Relaxed structures from a DFT study of a Ga vacancy near the interface of Si3N4 on the polar faces of Al0.25Ga0.75N

They can include metastable forms and reference structures, such as a clean host or a free molecule. Learned potentials proposed many of the starting structures, and made any amorphous part.

A periodic cell (Al40Ga109H42N292Si100, charge +2, net moment 1 μB), relaxed in HSE06:
583
Lattice="11.0371 11.4701 0 -11.9201 11.4701 0 -0.3003 -0.2072 23.7841" pbc="T T T"
H -4.197 10.302 0.018
H 7.338 10.307 0.035
N 0.038 6.622 0.537
N -1.722 12.667 0.468
N 9.756 12.663 0.488
N -0.404 18.099 0.534
N -2.304 4.398 0.685
N -2.747 15.876 0.675
N 0.75 3.513 0.842
N 2.124 8.891 0.842
N -0.917 9.672 0.822
N -7.176 11.071 0.768
N 4.31 11.071 0.77
N -4.93 13.443 0.802
N 6.556 13.44 0.824
N -8.089 14.178 0.832
N 3.393 14.179 0.831
N 0.311 14.989 0.831
N -5.831 16.492 0.765
N 5.65 16.488 0.768
N -1.359 21.145 0.849
N -3.174 7.36 0.921
N -6.234 8.034 0.913
N 5.248 8.037 0.924
N -3.613 18.84 0.934
N 1.68 20.367 0.852
N 3.098 5.796 0.974
N -4.011 10.412 1.003
N 7.481 10.413 1.028
N -10.288 11.879 0.977
N 1.197 11.878 0.956
N 2.66 17.269 0.969
Ga -3.177 13.958 1.231
Ga -1.339 7.848 1.33
Al -2.229 10.96 1.308
Al 9.258 10.965 1.345
Al -0.036 13.141 1.345
Ga 8.31 13.956 1.254
Ga -1.777 19.321 1.339
Al 0.4 1.672 1.369
Ga -0.527 4.864 1.398
Ga -3.643 5.562 1.445
Ga 1.784 7.042 1.372
Al 0.837 10.18 1.414
Ga -5.384 11.735 1.418
Ga 6.1 11.732 1.429
Ga -8.557 12.357 1.435
Ga 2.924 12.357 1.428
Ga -6.236 14.653 1.391
Ga 5.247 14.654 1.397
Ga -0.968 16.334 1.383
Ga -4.089 17.035 1.436
Ga 1.349 18.515 1.364
Al 0.396 21.652 1.437
Ga 2.576 4.083 1.46
Al 4.762 6.261 1.452
Ga -4.49 8.621 1.541
Ga -7.574 9.324 1.491
Ga 3.897 9.324 1.49
Ga 2.139 15.555 1.451
Al 4.326 17.732 1.451
Ga 6.987 8.628 1.557
N -2.253 10.925 3.228
N -3.131 13.972 3.246
N 0.345 1.739 3.292
N -0.517 4.83 3.315
N -1.377 7.828 3.292
N 0.858 10.064 3.324
N 9.235 10.914 3.274
N -0.086 13.214 3.264
N 8.359 13.959 3.278
N -0.957 16.301 3.303
N -1.819 19.296 3.317
N 0.413 21.53 3.349
N 2.568 4.038 3.409
N -3.648 5.529 3.371
N 4.822 6.318 3.375
N 1.727 7.101 3.371
N -7.578 9.311 3.416
N 3.893 9.311 3.419
N -5.396 11.662 3.369
N 6.092 11.656 3.389
N -8.429 12.411 3.384
N 3.054 12.414 3.379
N -6.265 14.778 3.354
N 5.222 14.778 3.36
N 2.135 15.511 3.401
N -4.098 17.004 3.369
N 4.39 17.787 3.374
N 1.293 18.57 3.37
N -4.527 8.6 3.45
N 6.948 8.606 3.476
Al 3.033 5.814 3.909
Ga -0.936 9.634 3.921
Ga -10.233 11.907 3.924
Ga 1.243 11.903 3.9
Ga -1.824 12.697 3.928
Ga -4.927 13.468 3.915
Ga 6.558 13.472 3.928
Ga 0.366 14.972 3.949
Ga -2.719 15.736 3.933
Al 2.607 17.285 3.905
Ga 0.798 3.504 3.971
Ga -2.274 4.268 3.957
Ga -0.038 6.593 3.99
Ga -3.147 7.327 3.973
Al -6.26 8.069 4.009
Al 5.203 8.066 4.008
Al 2.131 8.841 3.989
Ga -4.027 10.422 3.962
Ga 7.461 10.427 3.992
Ga -7.136 11.131 4.036
Ga 4.341 11.131 4.029
Ga 9.658 12.687 3.981
Ga -8.023 14.208 3.987
Ga 3.464 14.212 3.981
Al -5.843 16.508 3.963
Al 5.651 16.513 3.971
Ga -0.462 18.055 3.964
Ga -3.598 18.793 3.961
Al 1.706 20.313 3.997
Ga -1.365 21.099 3.956
N 2.989 5.825 5.843
N 2.565 17.294 5.839
N 0.766 3.517 5.932
N -2.226 4.266 5.914
N -0.037 6.537 5.943
N -3.14 7.339 5.911
N -6.278 8.114 5.89
N 5.178 8.114 5.893
N -9.298 8.827 5.886
N 2.155 8.837 5.893
N -0.948 9.635 5.876
N -4.057 10.442 5.916
N -10.233 11.914 5.888
N 1.25 11.916 5.88
N -1.825 12.682 5.885
N -4.937 13.413 5.894
N 6.548 13.413 5.909
N -8.034 14.202 5.932
N 3.455 14.207 5.927
N 0.337 14.994 5.909
N -2.672 15.75 5.89
N -5.828 16.493 5.851
N 5.67 16.495 5.859
N -0.46 17.993 5.946
N -3.602 18.804 5.932
N 7.441 10.441 5.973
N -7.114 11.116 5.99
N 4.366 11.116 5.984
N 9.653 12.629 5.967
N -1.377 21.057 5.953
Ga -1.809 19.268 6.446
Ga 2.561 4.032 6.516
Al -0.497 4.78 6.528
Ga -3.602 5.539 6.493
Ga -6.696 6.307 6.5
Ga 4.756 6.298 6.5
Al 1.713 7.078 6.482
Ga -1.366 7.858 6.527
Ga -4.495 8.629 6.495
Ga 6.947 8.634 6.479
Al -7.576 9.348 6.527
Al 3.876 9.356 6.512
Ga 0.823 10.133 6.535
Ga -2.271 10.9 6.533
Al -5.376 11.667 6.525
Al 6.096 11.678 6.524
Ga 3.003 12.424 6.55
Ga -0.06 13.187 6.539
Ga -3.165 13.942 6.498
Ga 8.321 13.939 6.527
Ga -6.263 14.703 6.52
Ga 5.227 14.717 6.527
Ga 2.131 15.508 6.506
Al -0.94 16.23 6.496
Ga -4.065 16.98 6.464
Al 1.308 18.558 6.465
Ga 0.394 1.708 6.575
Ga -10.608 10.126 6.613
Ga 9.241 10.84 6.608
Ga -8.478 12.414 6.574
N -0.488 4.769 8.428
N -3.648 5.533 8.432
N 1.719 7.084 8.376
N -4.512 8.611 8.441
N 6.908 8.621 8.434
N -7.517 9.303 8.419
N 3.901 9.327 8.406
N -5.381 11.676 8.433
N 6.061 11.693 8.433
N -3.169 13.962 8.444
N -0.937 16.232 8.398
N -4.117 16.982 8.405
N 1.301 18.567 8.364
N -2.719 2.457 8.477
N 2.602 3.998 8.483
N -6.643 6.3 8.466
N 4.813 6.299 8.466
N -1.369 7.897 8.47
N -10.503 10.209 8.481
N 0.835 10.184 8.511
N -2.27 10.906 8.488
N -8.486 12.483 8.544
N 2.961 12.472 8.517
N -0.036 13.162 8.514
N -6.293 14.74 8.482
N 5.186 14.744 8.491
N 2.166 15.476 8.474
N 0.415 1.675 8.559
N 9.214 10.819 8.711
Ga -2.279 4.298 9.029
Al -5.367 5.021 9.049
Ga -0.043 6.588 9.024
Ga -3.155 7.344 9.01
Al -6.229 8.073 9.013
Al 5.162 8.07 9.017
Ga -7.172 11.12 9.047
Ga -2.731 15.754 9.015
Al -5.85 16.474 9.043
Ga -0.379 17.969 8.98
Ga -3.769 18.761 8.985
Ga 0.845 3.501 9.141
Ga 3.001 5.802 9.087
Ga 2.127 8.847 9.103
Ga -9.333 8.901 9.082
Ga -4.052 10.397 9.076
Ga 7.275 10.397 9.122
Ga 4.258 11.133 9.061
Al -10.201 11.862 9.149
Ga -1.841 12.693 9.099
Ga -4.946 13.455 9.083
Ga 6.526 13.471 9.102
Al -8.025 14.225 9.093
Al 3.45 14.223 9.096
Ga 0.416 14.952 9.122
Ga 2.608 17.274 9.081
Ga -1.363 1.259 9.173
Ga -0.927 9.682 9.184
Al 1.257 11.914 9.158
N -2.098 21.226 9.398
N -1.977 21.243 10.644
N -5.352 4.995 10.946
N -0.02 6.631 10.948
N -3.124 7.375 10.919
N -6.224 8.058 10.903
N 5.174 8.078 10.9
N -2.729 15.795 10.934
N -5.803 16.471 10.936
N -0.471 18.157 10.873
N -3.622 18.84 10.857
N -2.29 4.328 10.952
N 2.952 5.838 11.035
N -4.048 10.412 11.044
N -7.211 11.045 11.007
N 4.197 11.05 11.002
N -1.863 12.771 11.041
N 3.444 14.241 10.998
N -8.014 14.258 10.998
N 2.516 17.326 11.027
N -1.432 1.346 11.098
N 0.816 3.483 11.145
N -9.248 8.817 11.089
N 2.153 8.802 11.07
N 7.281 10.429 11.056
N -10.246 11.908 11.119
N 1.21 11.926 11.077
N -4.884 13.457 11.057
N 6.575 13.453 11.073
N 0.369 14.985 11.115
N -0.931 9.752 11.204
Ga -0.515 4.865 11.536
Ga -0.962 16.342 11.506
Ga -1.87 19.35 11.466
Al -2.729 2.631 11.593
Ga -3.621 5.631 11.59
Ga -6.689 6.266 11.559
Ga 4.761 6.264 11.559
Ga -1.375 7.895 11.603
Ga -4.465 8.592 11.563
Ga 6.922 8.592 11.552
Al -7.462 9.24 11.581
Al 3.888 9.261 11.601
Ga -5.443 11.642 11.596
Ga 5.907 11.675 11.612
Al -0.107 13.186 11.64
Al -3.137 14.052 11.57
Ga -6.246 14.703 11.635
Ga 5.204 14.708 11.637
Ga -4.078 17.073 11.571
Al 0.346 1.714 11.694
Al 1.657 7.07 11.678
Ga -2.348 11.028 11.749
Ga 2.977 12.45 11.711
Ga -8.394 12.491 11.69
Al 1.241 18.569 11.66
Ga 2.594 4.066 11.795
Ga 8.894 11.185 11.754
Ga 2.158 15.539 11.781
Ga 0.923 10.117 11.866
Ga -10.061 10.252 12.022
H -0.214 13.002 13.218
H 0.237 1.484 13.262
H -8.272 12.571 13.276
H 3.199 12.602 13.285
N -2.559 2.968 13.394
N 5.02 6.102 13.449
N -4.486 8.287 13.45
N 6.963 8.29 13.421
N -5.818 11.516 13.43
N 5.617 11.53 13.444
N -2.971 14.446 13.37
N -1.116 16.726 13.417
N -1.924 19.375 13.37
N -0.685 5.201 13.461
N -3.402 5.782 13.503
N -6.462 6.11 13.454
N 1.389 7.157 13.548
N -1.481 7.817 13.495
N -7.389 8.686 13.547
N 4.048 8.69 13.546
N -3.809 17.287 13.462
N 0.949 18.677 13.521
N 2.951 4.286 13.663
N -6.344 14.616 13.734
N 5.12 14.621 13.739
N 2.507 15.773 13.651
N 1.564 9.838 13.81
N -2.891 11.493 13.798
N 8.548 11.488 13.783
H -0.022 4.536 13.887
Si -2.329 4.584 13.945
H -7.182 9.618 13.94
H 4.253 9.622 13.939
N -9.809 9.864 13.872
H -5.374 14.872 13.946
H 6.092 14.875 13.943
Si -2.756 16.068 13.913
H -0.445 16.073 13.859
Si -3.073 7.423 14.014
Si -5.964 7.612 14.046
Si 5.478 7.617 14.038
Si -3.519 18.936 13.962
Si -0.214 6.843 14.122
Si -0.664 18.374 14.07
Si -7.37 16.128 14.223
Si 4.105 16.136 14.221
H 0.457 2.654 14.318
Si 2.372 8.352 14.316
H 9.301 10.993 14.312
H 0.004 14.151 14.279
Si 1.994 19.799 14.329
H -2.15 11.003 14.352
Si -4.51 11.207 14.49
Si 6.925 11.22 14.493
Si -6.282 12.84 14.477
Si 5.151 12.855 14.487
Si -3.063 13.218 14.556
Si 8.385 13.231 14.583
N 0.559 3.396 15.017
N 0.106 14.902 14.971
Si 2.178 3.917 15.134
Si -10.553 10.626 15.147
Si 0.894 10.618 15.108
Si 1.729 15.396 15.116
N -4.636 12.878 15.151
N 6.815 12.877 15.161
N -10.376 12.293 15.387
N 1.079 12.292 15.374
N -0.809 10.665 15.53
N -1.224 22.13 15.518
N -2.275 4.32 15.608
N -2.705 15.821 15.573
N 5.69 7.671 15.743
N -3.006 7.869 15.716
N -8.538 14.231 15.708
N 2.921 14.231 15.7
N -3.444 19.377 15.665
N -1.374 1.845 15.754
N -5.775 7.663 15.755
N -4.883 10.194 15.786
N 6.574 10.197 15.78
N -7.245 11.963 15.774
N 4.209 11.967 15.784
N -1.808 13.333 15.753
N -0.841 18.306 15.821
N -0.387 6.792 15.87
N -7.216 16.324 15.95
N 4.248 16.324 15.949
Si -0.857 3.467 16.034
N -8.653 8.045 16.006
N 2.807 8.057 16.002
Si -1.297 14.954 16.006
Si -0.09 0.821 16.133
Si -0.541 12.29 16.137
Si 2.57 12.672 16.146
H -2.44 5.103 16.227
Si -8.877 12.674 16.153
H -2.869 16.602 16.193
N 1.496 16.751 16.236
N 1.946 5.264 16.256
Si -4.433 8.605 16.295
Si 7.033 8.611 16.277
Si 4.372 7.943 16.744
N 1.282 10.033 16.743
Si -2.124 19.083 16.728
Si -1.669 7.589 16.756
Si -7.087 7.937 16.754
N -10.189 10.018 16.758
Si -6.198 10.88 16.783
Si 5.258 10.883 16.786
Si -7.379 14.835 16.85
Si 4.08 14.834 16.846
H -5.491 13.552 16.939
H 5.972 13.559 16.941
Si 0.49 5.758 17.013
Si 0.038 17.252 16.98
Si 3.438 5.41 17.06
Si -0.369 10.209 17.149
Si 2.983 16.884 17.056
Si -0.807 21.682 17.151
Si 2.503 9.171 17.446
N -7.231 9.586 17.371
N 4.237 9.587 17.373
N -0.855 15.713 17.446
N -0.408 4.22 17.473
Si -8.957 9.165 17.458
N -6.226 13.848 17.584
N 5.236 13.852 17.585
H -4.665 6.058 17.698
H -5.114 17.532 17.681
N -1.177 8.923 17.792
N -9.322 12.843 17.791
N 2.134 12.849 17.786
N -1.633 20.403 17.778
N -0.145 0.327 17.851
N -2.075 6.436 17.946
N 4.055 6.718 17.95
N -0.59 11.796 17.856
N -2.525 17.921 17.912
N -4.398 8.782 18.007
N 7.085 8.784 17.991
N -5.076 11.605 18.035
N 6.394 11.607 18.029
N 3.608 18.187 17.953
N 3.498 4.022 18.063
N 3.035 15.495 18.056
H -9.873 12.104 18.198
H 1.582 12.11 18.192
N 0.603 6.755 18.442
N 0.154 18.245 18.413
H -3.183 13.632 18.549
H 8.281 13.629 18.58
Si -3.992 17.476 18.634
Si -3.547 6.001 18.654
Si -4.111 10.373 18.736
Si 7.364 10.378 18.726
Si -9.239 14.215 18.803
Si 2.225 14.217 18.8
Si -1.416 3.901 18.912
Si -1.855 15.377 18.893
N -1.824 2.22 18.975
Si -6.018 12.764 19.016
Si 5.451 12.766 19.013
N -2.261 13.696 18.967
N -3.122 4.438 19.205
Si -0.909 6.522 19.234
N -9.364 8.852 19.183
N 2.106 8.854 19.182
N -3.562 15.917 19.188
Si -1.357 18.001 19.205
Si -1.113 0.696 19.275
N 8.975 10.688 19.346
Si -1.556 12.167 19.274
N -2.501 10.684 19.352
Si -1.371 9.307 19.492
Si -1.819 20.78 19.483
Si -4.976 8.134 19.571
Si 6.5 8.137 19.558
Si 4.273 6.29 19.673
Si 3.829 17.759 19.675
N 1.31 3.039 19.831
Si 1.602 7.274 19.79
N -6.938 11.412 19.81
N 4.536 11.413 19.807
N 0.855 14.512 19.828
Si 1.154 18.745 19.777
N -0.543 4.987 19.937
N -0.985 16.47 19.913
N -8.09 13.769 19.974
N 3.377 13.772 19.971
N -6.497 16.386 20.03
N 4.977 16.385 20.03
N 2.565 5.871 20.127
N -3.982 6.868 20.103
N -6.584 7.935 20.119
N 4.895 7.938 20.114
N 2.112 17.342 20.115
N -4.424 18.341 20.085
N -1.584 7.783 20.173
N -4.838 9.761 20.172
N 6.641 9.763 20.163
N -5.514 13.968 20.226
N 5.956 13.964 20.227
N -2.032 19.254 20.155
Si -4.375 4.065 20.299
Si -4.813 15.543 20.288
N -0.026 9.897 20.441
Si -9.759 10.071 20.422
Si 1.717 10.072 20.422
N -9.779 11.797 20.355
N 1.696 11.799 20.355
N -0.468 21.369 20.424
Si 1.129 4.666 20.474
Si 0.681 16.141 20.464
Si 4.782 9.747 20.648
Si -7.019 14.845 20.616
Si 4.452 14.846 20.614
Si -6.693 9.747 20.653
Si -8.146 12.208 20.654
Si 3.328 12.209 20.652
Si 1.131 1.605 20.907
Si 0.685 13.077 20.905
H -0.825 22.181 20.942
N -0.487 0.939 20.997
H -0.384 10.708 20.959
N -0.932 12.413 20.995
Si -2.788 7.378 21.324
Si -3.233 18.848 21.311
H -0.301 19.698 21.34
N 0.694 7.364 21.402
H 0.147 8.223 21.354
N 0.246 18.84 21.39
N -8.339 9.895 21.516
N 3.14 9.895 21.515
Si -4.216 10.095 21.77
Si 7.259 10.092 21.766
N -4.133 4.325 22.038
N 7.935 11.744 22.024
N -3.547 11.75 22.016
N -4.574 15.805 22.03
N 0.773 4.826 22.188
N -1.936 6.028 22.216
N -3.281 8.745 22.18
N 8.194 8.741 22.175
N 0.325 16.304 22.177
N -2.379 17.505 22.207
N -5.948 10.152 22.255
N 5.532 10.151 22.25
H -4.354 12.301 22.326
H 7.129 12.296 22.334
N -7.852 12.413 22.331
N 3.626 12.413 22.33
N -7.413 15.116 22.27
N 4.064 15.116 22.27
Si -1.666 1.251 22.38
N 1.667 2.294 22.399
N -1.371 3.029 22.39
H -6.017 6.139 22.402
H 5.458 6.144 22.401
Si -2.11 12.726 22.371
N 1.226 13.771 22.393
N -1.813 14.507 22.38
Si -0.17 6.235 22.495
Si -0.615 17.713 22.485
Si -2.522 4.401 22.693
Si -2.964 15.878 22.683
Si -7.428 10.83 22.803
Si 4.053 10.829 22.801
Si -6.159 16.223 22.791
Si 5.32 16.218 22.796
Si 0.368 3.345 22.901
Si -8.499 13.882 22.895
Si 2.979 13.883 22.894
Si -0.075 14.822 22.89
H 1.891 8.669 23.606
H -1.268 9.444 23.584
H 1.443 20.157 23.616
H -1.71 20.926 23.61
H -3.529 7.31 23.695
H -6.503 7.877 23.678
H 4.988 7.883 23.689
H -3.965 18.801 23.709
